Calculated properties

| Crystal | Symmetry | Case | Functional | Result |
|---|---|---|---|---|
| Na6 Sn2 Zn1 (010) | C2/m, monoclinic | 8.1 Å film | DFT-PBE | work function 3.17 eV |
| Cu5 Ni1 (110) | P4/mmm, tetragonal | 7.1 Å film | DFT-PBE | computed band gap 0.00 eV |